First-principles data

DFT-r2SCAN predicts that orthorhombic SrNi5As3 (space group Cmcm) has a main component Vzz of the EFG tensor at Sr of 1.53 ×10²¹ V/m², an asymmetry parameter of the electric field gradient at Sr of 0.20, a magnitude of e²qQ/h at the Sr site of 11.2 MHz and a max. NQR freq. (Sr) of 1.87 MHz.
DFT-r2SCAN gives tetragonal Ag2InF6 (space group P42/mnm) a main component Vzz of the EFG tensor at Ag of 10.9 ×10²¹ V/m², an asymmetry parameter of the electric field gradient at Ag of 0.13, a main component Vzz of the EFG tensor at In of 6.63 ×10²¹ V/m², an asymmetry parameter of the electric field gradient at In of 0.77, a magnitude of e²qQ/h at the In site of 124 MHz and a max. NQR freq. (In) of 19.6 MHz.